- KZn4P3 (R-3m), Ga substituting for Zn (4-fold site), 1 in 16: DFT (r2SCAN) ΔE_sub 0.66 eV
- Mg4 Mn1 N8 Ta3 (R-3m), phosphorus on the nitrogen site (P_{N}) (next to 3 Mg and 3 Ta), 1-in-16 replacement: hybrid DFT (HSE06) (remark: doubtful: it includes the strain energy of another functional's geometry) ΔE_sub 3.63 eV
- RbGdTe4 (P4/nbm), Sr substituting for Gd, 1 in 4: hybrid DFT (HSE06) (remark: doubtful: it includes the strain energy of another functional's geometry) ΔE_sub 0.68 eV
- Al2O3 (Pbcn), Te substituting for Al, 1 in 16: DFT (LDA) (remark: doubtful: it includes the strain energy of another functional's geometry) ΔE_sub 9.98 eV
- Ag2 Au1 Ca4 (R-3m), platinum on the silver site (Pt_{Ag}), 1-in-8 replacement: DFT-PBEsol ΔE_sub -1.40 eV
- S4 V5 (I4/m), antimony on the vanadium site (Sb_{V}) (12-fold site), 1-in-15 replacement: AM05 (remark: doubtful: it includes the strain energy of another functional's geometry) ΔE_sub 4.23 eV
- Ti5W3C4 (R3m), Hf substituting for W (site 3 of 3), 1 in 12: SevenNet-l3i5 (machine-learned potential) ΔE_sub -1.16 eV
- S7 Se3 Sn4 Ta1 (P3m1), indium on the tin site (In_{Sn}) (site 3 of 4), 1-in-12 replacement: mBEEF (remark: doubtful: it includes the strain energy of another functional's geometry) ΔE_sub 0.38 eV
- NiAs-type AlAs (P63/mmc), nickel on the aluminum site (Ni_{Al}), 1-in-18 replacement: hybrid DFT (HSE06) (remark: doubtful: it includes the strain energy of another functional's geometry) ΔE_sub 0.83 eV
- ordered Cd0.5Zn0.5S (I-4m2), indium on the zinc site (In_{Zn}), 1-in-8 replacement: r2SCAN+rVV10 ΔE_sub 1.33 eV
- TiAl (Pmma), Mo substituting for Ti (next to 6 Al and 6 Ti), 1 in 16: vdW-DF3-opt2 (remark: doubtful: it includes the strain energy of another functional's geometry) ΔE_sub 0.06 eV
- Ge9 Si1 Sn2 (P3m1), gallium on the germanium site (Ga_{Ge}) (site 7 of 9), 1-in-36 replacement: r2SCAN+rVV10 (remark: doubtful) ΔE_sub -0.09 eV